CsSbF6 [R-3], F vacancy
functional: hybrid DFT (HSE06)
(0/+) CTL above the VBM: 4.45 eV
(0/+) CTL below the CBM: 3.40 eV
(-/0) CTL above the VBM: 5.83 eV
(-/0) CTL below the CBM: 2.02 eV

HgPbP14 [Pnma], O on P's site, site 8d at 0.14 0.05 0.14
functional: hybrid DFT (HSE06)
(-/+) CTL above the VBM: 1.55 eV
(-/+) CTL below the CBM: 0.49 eV

W$_2$Se$_3$S [P-6m2], (0001) surface plane, S termination above W, from the bulk band edges
functional: hybrid DFT (HSE06)
conduction band minimum below the vacuum level: 4.37 eV

AlScTeO$_6$ [P-31c], (0001) surface plane, a half-occupied layer of Sc termination above 3 O, from the bulk band edges
functional: hybrid DFT (HSE06)
conduction band minimum below the vacuum level: 4.51 eV

beta-V$_2$O$_5$, carbon replacing oxygen, on the 2e position, fractional coordinates 0.68, 0.25, 0.0
functional: r2SCAN+rVV10 with HSE06 band edges
(3+/4+) CTL above the VBM: 0.86 eV
(3+/4+) CTL below the CBM: 2.03 eV

chalcopyrite SnBeAs$_2$ [I-42d], erbium replacing tin
functional: hybrid DFT (HSE06)
remark: 4f levels left out
(-/0) CTL above the VBM: 0.03 eV
(-/0) CTL below the CBM: 1.31 eV

ZnAg$_2$Mg [Fm-3m], (110) surface plane, ZnAg2Mg termination above ZnAg2Mg
functional: DFT (r2SCAN)
half the trace of the surface stress tensor (tensile positive): 1.3 N/m

perovskite CaZrS3 [Pnma], Eu on Ca's site
functional: r2SCAN with HSE06 band edges
remark: Its formation energy is below zero at every Fermi level, so either the crystal takes up this defect in bulk, or a competing phase that would limit it isn't listed
E$_{ZPL}$ (electron capture, initial charge +1): 1.21 eV
structural relaxation energy after a defect of charge +1 captures an electron: 0.24 eV
mean phonon energy E$_{ph}$ for capture of an electron by the +1 charge state: 33 meV
lower limit of the Huang-Rhys parameter for electron capture at q = +1: 7.3
configuration-coordinate crossing-point barrier for electron capture by the +1 charge state: 0.98 eV
luminescence peak if a centre of charge +1 captures an electron radiatively: 0.97 eV

Pd$_{0.75}$Pt$_{0.25}$Si [Pnma], substitutionally disordered alloy
functional: DFT (r2SCAN)
mean atomic volume: 14.8 Å3/atom

TiLa$_3$Sb$_5$ [P6$_3$/mcm], (0001) surface plane, a half-occupied layer of TiSb$_2$ termination above La$_3$Sb$_3$
functional: r2SCAN+rVV10
surface energy per unit area: 1.05 J m-2

ZrHfO$_4$ [Pc], tantalum–lanthanum defect pair ($\mathrm{Ta_{Hf}}$–$\mathrm{La_{Hf}}$), ordered arrangement of the alloy atoms
functional: hybrid DFT (HSE06)
binding energy of the complex (positive if bound) for E$_F$ = E$_v$ + E$_g$/2: 0.27 eV
binding energy of the complex (positive if bound) for neutral pair from neutral constituents: 4.18 eV

PdCoP [P4/nmm]
functional: DFT (r2SCAN)
minimum Co–P interatomic distance: 2.20 Å
minimum Pd–P interatomic distance: 2.32 Å

LaV2O6(IO3) [Pbcm], F on O's site, site 4d at 0.48 1.0 0.25
functional: hybrid DFT (HSE06)
(0/+) CTL above the VBM: 3.03 eV
(0/+) CTL below the CBM: 0.93 eV
(-/0) CTL above the VBM: 3.03 eV
(-/0) CTL below the CBM: 0.92 eV

black P, hydrogen interstitial defect, Δμ at the growth limit of lowest defect ΔH$_f$
functional: r2SCAN+rVV10 with HSE06 band edges
formation energy ΔE$_f$ with the Fermi level at the center of the bandgap: 1.65 eV

Rh$_5$MgSc$_4$ [P4/mmm], (101) surface plane, ScRh termination above ScRh and MgRh
functional: DFT (r2SCAN)
half the trace of the surface stress tensor (tensile positive): 0.6 N/m

L12 Ni$_3$Ge [Pm-3m], (110) surface plane, a half-occupied layer of Ni termination above NiGe
functional: DFT (r2SCAN)
work function φ: 4.32 eV